Simulation summary

Compound, Case, Method, Remark, Result
initially bare hexagonal La2O3(0001) after adsorption of 3.3 HF per nm², 1.20 nm² surface cell, r2SCAN+rVV10, "a rebuilt layer, which a real surface needn't reach", "average net charge from Bader analysis per added F atom coordinated by 4 La and located over 0.6 Å lower than at least one of them -0.83 e; avg. F-La bond length (added F bonded to 4 La, ≥1 of them over 0.6 Å above it) 2.557 angstrom"
pristine rutile GeO2(110) after adsorption of 2.8 HBr/nm², 1.07 nm² surface cell, r2SCAN+rVV10, sensitive to the slab's thickness, Q_Bader (mean) of added H bound to 1 O 0.62 e; average H-O distance for added H with 1 bonded O neighbors 0.987 angstrom
Ir(100) + 0.9 Br/nm² (adsorbed on the bare surface), 1.18 nm² surface cell, r2SCAN+rVV10, -, Q_Bader (mean) of added Br bound to 4 Ir -0.22 e; average Br-Ir distance for added Br with 4 bonded Ir neighbors 2.667 angstrom
W(110) + 3.5 S/nm² (adsorbed on the bare surface), 0.85 nm² surface cell, r2SCAN+rVV10, -, Q_Bader (mean) of added S bound to 4 W -0.91 e; average S-W distance for added S with 4 bonded W neighbors 2.585 angstrom